Simulation summary

rhombohedral V₂IrN (No. 160); r²SCAN; shortest V–N bond length 1.97 angstrom; shortest V–Ir bond length 2.66 angstrom
WCo2Ir (Ama2); r²SCAN; shortest W–Co bond length 2.54 angstrom; shortest Co–Ir bond length 2.56 angstrom; shortest W–Ir bond length 2.56 angstrom
monoclinic HgN₂F₂ (No. 12); r2SCAN+rVV10; N–N nearest-neighbor distance 1.09 angstrom; shortest Hg–F bond length 2.31 angstrom
tetragonal W₂Ir₃Zn (No. 123); r²SCAN; shortest Ir–Zn bond length 2.66 angstrom; shortest W–Ir bond length 2.69 angstrom
tetragonal RaCu₂O₂ (No. 141); r²SCAN; shortest Cu–O bond length 1.82 angstrom; shortest Ra–O bond length 2.73 angstrom
RuZn2 (I41/amd); r²SCAN; Zn–Zn nearest-neighbor distance 2.56 angstrom; shortest Ru–Zn bond length 2.59 angstrom
monoclinic KFeGaF₆ (No. 15); r2SCAN+U; shortest Ga–F bond length 1.89 angstrom; shortest Fe–F bond length 2.07 angstrom; shortest K–F bond length 2.66 angstrom
FeCoIrZn (F-43m); r²SCAN; shortest Co–Zn bond length 2.54 angstrom; shortest Fe–Co bond length 2.54 angstrom; shortest Fe–Ir bond length 2.54 angstrom
monoclinic Na₂Ag₂UTe₄ (No. 12); r2SCAN+rVV10; shortest Ag–Te bond length 2.79 angstrom; shortest U–Te bond length 3.07 angstrom; shortest Na–Te bond length 3.19 angstrom
orthorhombic Cs₃PSe₄ (No. 62); r2SCAN+rVV10; shortest P–Se bond length 2.20 angstrom; shortest Cs–Se bond length 3.53 angstrom
TmScIn2Te4 (P2/m); r2SCAN+rVV10; shortest Sc–Te bond length 2.96 angstrom; shortest Tm–Te bond length 3.03 angstrom; shortest In–Te bond length 3.32 angstrom
C19H14BrNO5 (P21); r2SCAN+rVV10; shortest C–H bond length 1.08 angstrom; shortest C–O bond length 1.21 angstrom; shortest O–N bond length 1.22 angstrom; C–C nearest-neighbor distance 1.38 angstrom; shortest C–Br bond length 1.90 angstrom
Na3YU2Se6 (C2/m); r2SCAN+rVV10; shortest Y–Se bond length 2.88 angstrom; shortest U–Se bond length 2.94 angstrom; shortest Na–Se bond length 3.00 angstrom
Y5Ni6In11 (Cmmm); r²SCAN; Ni–Ni nearest-neighbor distance 2.42 angstrom; shortest Ni–In bond length 2.55 angstrom; shortest Y–Ni bond length 2.81 angstrom
rhombohedral LiMn₃(HSeO₃)₆(SeO₃)₂ (No. 148); r2SCAN+U; shortest H–O bond length 1.00 angstrom; shortest Se–O bond length 1.67 angstrom; shortest Mn–O bond length 1.91 angstrom; shortest Li–O bond length 2.15 angstrom
RbCeSnSe3 (P21/m); r2SCAN+rVV10; shortest Sn–Se bond length 2.64 angstrom; shortest Ce–Se bond length 2.93 angstrom; shortest Rb–Se bond length 3.43 angstrom
orthorhombic Sr₂RhPdZn (No. 44); r²SCAN; shortest Rh–Zn bond length 2.54 angstrom; shortest Pd–Zn bond length 2.65 angstrom; shortest Sr–Rh bond length 3.15 angstrom
orthorhombic Ti₆MnFe₅ (No. 71); r²SCAN; shortest Ti–Fe bond length 2.54 angstrom; shortest Ti–Mn bond length 2.54 angstrom
rippite (KNbSi₂O₇); r²SCAN; shortest Si–O bond length 1.60 angstrom; shortest Nb–O bond length 1.78 angstrom; shortest K–O bond length 2.86 angstrom
trigonal LaInGa (No. 156); r²SCAN; shortest In–Ga bond length 2.65 angstrom; shortest La–Ga bond length 3.27 angstrom
orthorhombic RbNaTiS₃ (No. 63); r2SCAN+rVV10; shortest Ti–S bond length 2.20 angstrom; shortest Na–S bond length 2.67 angstrom; shortest Rb–S bond length 3.36 angstrom
Cs3K2CeF9 (P-3m1); r²SCAN; shortest Ce–F bond length 2.16 angstrom; shortest K–F bond length 2.52 angstrom; shortest Cs–F bond length 2.88 angstrom
orthorhombic HfTaNi₄ (No. 74); r²SCAN; Ni–Ni nearest-neighbor distance 2.50 angstrom; shortest Ta–Ni bond length 2.54 angstrom; shortest Hf–Ni bond length 2.61 angstrom
orthorhombic Sr₆Au₅Bi (No. 65); r²SCAN; shortest Sr–Au bond length 3.29 angstrom; shortest Sr–Bi bond length 3.39 angstrom
triclinic Ba₂UO₂(PO₄)₂ (No. 2); r²SCAN; shortest P–O bond length 1.51 angstrom; shortest U–O bond length 1.80 angstrom; shortest Ba–O bond length 2.63 angstrom
ZrTi2Ni4As4 (Pm); r²SCAN; shortest Ni–As bond length 2.32 angstrom; shortest Ti–As bond length 2.50 angstrom; shortest Zr–As bond length 2.70 angstrom
HfReSi (P-62m); r²SCAN; shortest Re–Si bond length 2.45 angstrom; shortest Hf–Si bond length 2.71 angstrom
orthorhombic Bi₃AuO₆ (No. 36); r²SCAN; shortest Au–O bond length 1.99 angstrom; shortest Bi–O bond length 2.19 angstrom
rhombohedral SnSbSe (No. 166); r2SCAN+rVV10; shortest Sn–Se bond length 2.76 angstrom; Sb–Sb nearest-neighbor distance 2.88 angstrom
Fe3Co (Imma); r²SCAN; Co–Co nearest-neighbor distance 2.43 angstrom; shortest Fe–Co bond length 2.45 angstrom; Fe–Fe nearest-neighbor distance 2.46 angstrom
monoclinic HfIr₂ (No. 12); r²SCAN; shortest Hf–Ir bond length 2.75 angstrom; Ir–Ir nearest-neighbor distance 2.76 angstrom
cubic TlPt₃O₄ (No. 225); r²SCAN; shortest Pt–O bond length 2.02 angstrom; shortest Tl–O bond length 2.39 angstrom; shortest Tl–Pt bond length 3.42 angstrom